First-principles data

formula	symmetry	case	theory	volume [Å³ per atom]
PtZnO2	P4/nmm	-2.25% biaxial strain in the (001) plane	rev-vdW-DF2	12.0
orthorhombic Ru3Pt	Pmm2	uniaxial strain ε = +1.6% along [010]	PET-OMat-S (machine-learned potential)	14.3